Calculated properties

## Sb4Te3Se3 in R3m, temperature: 600, bands: hse06, doping: 20
Boltzmann transport at a constant relaxation time (r2SCAN's bands fitted to HSE06's, with spin-orbit coupling) results
constant-relaxation-time thermoelectric power for 10²⁰ holes/cm³ at 600 K: 168 μV K⁻¹
p-type conductivity mass at 600 K and a doping level of 10²⁰ cm⁻³: 0.22 m_0
complexity factor N<sub>v</sub>*K* at a hole doping level of 10²⁰ cm⁻³ and T = 600 K: 6.6
maximum p-type power factor at 600 K (τ = 10 fs): 36.5 μW/(cm K²)
maximum p-type power factor along the best axis at 600 K (τ = 10 fs): 40.9 μW/(cm K²)
p-type power factor anisotropy at 600 K (best-axis peak over worst-axis value at the same doping): 1.5

## Mo<sub>2</sub>Ti in No. 139
r²SCAN results
D<sub>calc</sub>: 8.46 g/cm3
energy above the lowest-energy combination of other phases: -17 meV per atom
energy of cohesion: 5.46 eV/atom
DOS at E<sub>F</sub>: 0.71 per eV per atom

## AlAuZn<sub>2</sub>Te<sub>4</sub> in No. 121
HSE06 results
calculated electronic band gap: 1.75 eV

## MnFeRu2Ga2 in P-3m1
r²SCAN results
remark: the magnetic order is undecided
magnetization M: 0.00 μB/atom